clean Rh(111) surface, C atom (in C10H10Co2O4; bonded to O and Co, and to 3 Rh of the surface) of reacted dicobalt hexacarbonyl tert-butylacetylene (split into C10H10Co2O4 (on Rh) and 2 × CO (on Rh)), coverage 1.01 per nm² / PBEsol ΔSCF on r2SCAN+rVV10 geometries (remark: its lab check passed, but had no case like this; other products may be lower) / C 1s binding energy (referenced to the Fermi level, calibrated to one measured line): 285.67 eV